Computed values

With rev-vdW-DF2, we obtain for the surface reaction SiH2N(CH3)2_ads → N(CH3)2_ads + SiH2_ads at the Co/Si-terminated (110) surface of CoSi2 (remark: not checked against measurements) an energy change of the surface reaction, each species adsorbed on its own of -0.25 eV. With RPBE//rev-vdW-DF2, we obtain for the reaction Al(CH3)2* + CuCl* → Al(CH3)2Cl* + Cu* on Al/Cu-terminated θ-CuAl2(101) (remark: this method puts whole depositions too far uphill) an energy change of the surface reaction, each species adsorbed on its own of -0.25 eV. Calculations on the etch step (*Ge)2GeBr2 → the surface without it + GeBr2(g) (GeBr2 leaving; once the site has reacted with 1 HBr) on Ge(100)-(2×1):H with one H per dimer atom (periodic slab with a lateral area of 1.28 nm²) with RPBE//r2SCAN+rVV10 (remark: r2SCAN+rVV10 missed its lab check on desorption) yield a reaction energy to separated products of 0.65 eV. With r2SCAN+rVV10//rev-vdW-DF2, we obtain for the reaction Ni(PF3)* → Ni* + PF3* on Ni-terminated δ-Ni2Si(100) (axes b < a < c) precovered with 1.9 PF3 per nm² (simulation cell of 1.05 nm² in the surface plane) (remark: this method puts whole depositions too far uphill) an energy change of the surface reaction, each species adsorbed on its own of -0.01 eV. Calculations on the reaction SiH4* → SiH3* + H* on Si-terminated TaSi2(10-12) precovered with 7.9 Br per nm² (1.53 nm² cell) with r2SCAN+rVV10//rev-vdW-DF2 (remark: not checked against measurements; the surface itself rearranges; it may split as it lands; an adsorbed state may be short-lived; the layer has a lower arrangement that the search missed; may include a further rebuilding of the surface) yield an energy change of the surface reaction, each species adsorbed on its own of 0.52 eV. Calculations on the reaction Te-O + H2O → Te-OH + H-O of one molecule with one Te-O bond in amorphous TeO2 (at one 2.11 Å bond picked for a low transition state, with the attacked Te bonded to 4 O, and the leaving O to 2 Te at an angle of 125° to the bond) with rev-vdW-DF2 on r2SCAN+rVV10 geometries (remark: the same calculation in r2SCAN+rVV10 missed its lab check on reaction energies; a learned potential made the glass; other bonds change too) yield an energy change on reaction, starting from the free gas and the gas-free glass (negative when favoured) of -0.03 eV. With RPBE//rev-vdW-DF2, we obtain for the surface reaction N2H4(ads) → 2 NH2(ads) on Mo(110) with C6H6 preadsorbed at a coverage of 1.7 nm⁻² (simulation cell of 1.75 nm² in the surface plane) (remark: not checked against measurements) an energy change of the surface reaction, each species adsorbed on its own of -2.55 eV. Calculations on the reaction C2H6* → C2H5* + H* on Sc/Si-terminated ScSi(010) (axes c < a < b) with RPBE//rev-vdW-DF2 (remark: not checked against measurements) yield an energy change of the surface reaction, each species adsorbed on its own of 0.16 eV. Calculations on the etch step (*O)3SiCl + HCl(g) + H2O(g) → (*O)2SiCl2 + *OH + H2O(g) (HCl breaking the Si-O back bond, with H2O as the proton's relay) on OH-terminated SiO2(101) (α-cristobalite, single silanols, 4.9 OH nm⁻²) (periodic slab with a lateral area of 1.63 nm²) with rev-vdW-DF2//r2SCAN+rVV10 (remark: not checked against measurements) yield a reaction energy from separated reactants to separated products of 0.95 eV, an overall reaction energy at the best site identified (reactants and products both separated) of 0.11 eV and an E(adsorbed products) − E(separated reactants) of 0.60 eV. Calculations on the reaction Al(C2H5)(Cp)* → Al(C2H5)* + (Cp)* on Al/Cu-terminated η2-CuAl(001) (axes b < c < a) with rev-vdW-DF2 (remark: this method puts whole depositions too far uphill) yield an energy change of the surface reaction, each species adsorbed on its own of -0.38 eV. With rev-vdW-DF2, we obtain for the reaction HCOOH* → HCOO* + H* on Ir(211) precovered with 12.8 F per nm² (1.09 nm² cell) (remark: not checked against measurements) an energy change of the surface reaction, each species adsorbed on its own of 0.75 eV. Calculations on the reaction Cu(P(CH3)3)(Cp)* → Cu(Cp)* + P(CH3)3* on Cu(111) with r2SCAN+rVV10//rev-vdW-DF2 (remark: this method puts whole depositions too far uphill) yield an energy change of the surface reaction, each species adsorbed on its own of -0.30 eV. With r2SCAN+rVV10, we obtain for the reaction Si-O + H2 → Si-H + H-O of one molecule with one Si-O bond in MgSiO3 (amorphous) (one bond selected for low product energy, r = 1.62 Å, CN(attacked Si) = 4 O, CN(leaving O) = 1 Si + 2 Mg, angles to the bond at the leaving atom 91° and 170°) (remark: this method missed its lab check on reaction energies; a learned potential made the glass; other bonds change too; the search is unsure in glasses with a metal) an energy change on reaction, starting from the free gas and the gas-free glass (negative when favoured) of 0.35 eV. Calculations on O transfer from adsorbed MoOBr to the Mo/Si-terminated tetragonal MoSi2(110) surface to give MoBr* and O* with r2SCAN+rVV10//rev-vdW-DF2 (remark: this method puts whole depositions too far uphill) yield an energy change of the surface reaction, each species adsorbed on its own of 0.83 eV. Calculations on the surface dissociation step CH2C(C)C(C)CH2(ad) → 2 CH2CC(ad) on RuAl(110), Al/Ru termination with RPBE//rev-vdW-DF2 (remark: not checked against measurements) yield an energy change of the surface reaction, each species adsorbed on its own of 0.47 eV. Calculations on dmap(ads) + HCOOH(ads) → Hdmap(ads) + HCOO(ads) on Ni(111) (Hdmap: 1-dimethylamino-2-propanol, dmap: 1-dimethylamino-2-propoxide) with RPBE//rev-vdW-DF2 (remark: not checked against measurements) yield an energy change of the surface reaction, each species adsorbed on its own of -0.08 eV. With optB88-vdW//rev-vdW-DF2, we obtain for SiH3N(CH3)2* dissociation into N(CH3)2* + SiH3* on the silicon-terminated (210) surface of HfSi (b < c < a setting) (remark: not checked against measurements) an energy change of the surface reaction, each species adsorbed on its own of 0.16 eV. Calculations on the decomposition of surface-bound CHCHCHCCH to surface-bound CHCHCH and CHC on aluminum-terminated NiAl(100) with rev-vdW-DF2 (remark: not checked against measurements) yield an energy change of the surface reaction, each species adsorbed on its own of -0.14 eV. Calculations on the reaction CHCHCHCHCO* + O* → CCHCHCHCO* + OH* on Pt(111) with RPBE//rev-vdW-DF2 (remark: not checked against measurements) yield an energy change of the surface reaction, each species adsorbed on its own of -0.09 eV. Calculations on dissociation of adsorbed Si3H8 into SiH3SiH2SiH2* and H* on the Ni/Si-terminated (111) surface of NiSi at a Cp precoverage of 1.9 nm⁻² (simulation cell of 1.54 nm² in the surface plane) with rev-vdW-DF2 (remark: not checked against measurements) yield an energy change of the surface reaction, each species adsorbed on its own of -1.28 eV. Calculations on the reaction O-H* + TiCl4 → O-TiCl3* + HCl (first ligand exchange) on amorphous Al2O3 with 7.2×10¹⁴ OH/cm² (1.11 nm² slab cell) with rev-vdW-DF2//r2SCAN+rVV10 (remark: not checked against measurements; one patch of a glass that a learned potential made; other bonds change too) yield a reaction energy from separated reactants to separated products of -0.82 eV, a reaction energy to the adsorbed product state, referenced to the separated reactants, before desorption of -1.04 eV and an energy of desorption of the gaseous product of 0.22 eV. Calculations on *CH2C + *O → *CHC + *OH on Rh(100) with r2SCAN+rVV10//rev-vdW-DF2 (remark: not checked against measurements) yield an energy change of the surface reaction, each species adsorbed on its own of -0.22 eV. Calculations on the etch step HCl(g) → Cl (on 1 Ti) + H (on 1 O), with the surface's Ti-O parted (HCl splitting its H-Cl bond, starting over Ti and O) on anatase TiO2(001) without adsorbates (lateral cell area of 1.28 nm²) with RPBE//r2SCAN+rVV10 (remark: not checked against measurements; the surface is metastable, as it has a lower form) yield a reaction energy referenced to the separated reactants of -1.65 eV. With r2SCAN+rVV10, we obtain for the reaction SiCl4 → SiCl3* + Cl* (dissociative adsorption) on bare Ta(110) surface (1.23 nm² slab cell) (remark: not checked against measurements; other bonds change too) an energy of reaction, from isolated reactants to product of -7.37 eV. With rev-vdW-DF2 on r2SCAN+rVV10 geometries, we obtain for the reaction Si-C + CH3OH → Si-OCH3 + H-C of one molecule with one Si-C bond in amorphous SiOCN containing 11 atomic percent hydrogen (modeled as Si40O40N18C10H14) (one typical scissile bond of 1.86 Å, first coordination shell of the attacked Si: 2 O, 1 N, 1 C, of the leaving C: 2 H, 2 Si at 109°, 110° and 112° from the bond) (remark: the same calculation in r2SCAN+rVV10 missed its lab check on reaction energies; the glass is a bond-switching model; other bonds change too) an energy change on reaction, starting from the free gas and the gas-free glass (negative when favoured) of 1.46 eV. Calculations on the ligand transfer F* + Al(CH3)3 → CH3* + AlF(CH3)2, which hands CH3 to a top Mg atom (originally bonded to 5 F; already with 1 CH3 in place of as many F) on MgF2(110) surface (lateral cell area of 1.58 nm²) with r2SCAN+rVV10 (remark: not checked against measurements; the product has a lower form) yield a reaction energy from the separated reactants to the separated products of 2.04 eV. Calculations on the reaction Ti(CH3NCH2)(N(CH3)2)* → Ti(N(CH3)2)* + CH3NCH2* on Si/Ti-terminated Ti5Si3(0001) with optB88-vdW//rev-vdW-DF2 (remark: this method puts whole depositions too far uphill; the program warned about an electronic state) yield an energy change of the surface reaction, each species adsorbed on its own of 0.48 eV. With r2SCAN+rVV10//rev-vdW-DF2, we obtain for the reaction WCl6* → WCl5* + Cl* on Si-terminated tetragonal WSi2(112) precovered with 14.5 Si per nm² (1.24 nm² cell) (remark: this method puts whole depositions too far uphill; the layer rearranges into a lower form than its reference; an adsorbed state may be short-lived; the surface itself rearranges; the search may have missed a lower arrangement of the layer) an energy change of the surface reaction, each species adsorbed on its own of -1.75 eV. Calculations on SiH3Cl* dissociation into SiH2Cl* and H* on Si-terminated Mo3Si(110) with 8.9 preadsorbed Cl atoms per nm² (simulation cell of 1.35 nm² in the surface plane) with optB88-vdW//rev-vdW-DF2 (remark: not checked against measurements) yield an energy change of the surface reaction, each species adsorbed on its own of 0.88 eV. With rev-vdW-DF2, we obtain for the surface step NH2* + O* → NH* + OH* on the Si/Ti-terminated (131) surface of C54 TiSi2, indexed with a < b < c (remark: not checked against measurements) an energy change of the surface reaction, each species adsorbed on its own of 0.23 eV. With r2SCAN+rVV10//rev-vdW-DF2, we obtain for AlH(CH3)2* → Al(CH3)2* + H* on Al-terminated Al3Ti(110) with 17.1 Al/nm² preadsorbed (simulation cell of 1.4 nm² in the surface plane) (remark: this method puts whole depositions too far uphill) an energy change of the surface reaction, each species adsorbed on its own of 0.10 eV. Calculations on the etch step (*Si)CH3 → *SiH + CH2(g) (CH2 leaving; once the site has reacted with 2 H2) on H-terminated 4H-SiC(000-1) (one H per surface C atom) (periodic slab with a lateral area of 0.98 nm²) with HSE06-D3(BJ)//r2SCAN+rVV10 (remark: r2SCAN+rVV10 missed its lab check on desorption; may include the relief of strain in an etched pit; on the hexagonally stacked one of this polytype's two terraces) yield a reaction energy to separated products of 4.54 eV.